1. amorphous InGaZnO4 (cooled at 3 K/ps), O atom (bonded to 1 In, 2 Ga and 1 Zn; 2.75 Å from the defect) at interstitial H (charge +1; as a hydroxyl; nearest metals Ga at 2.5 Å, Ga at 2.6 Å, In at 2.6 Å, In at 2.7 Å and In at 2.7 Å): HSE06 on r²SCAN geometries (remark: such values missed their lab check; a learned potential made the glass) ¹⁷O quadrupolar coupling constant C_Q 2.62 MHz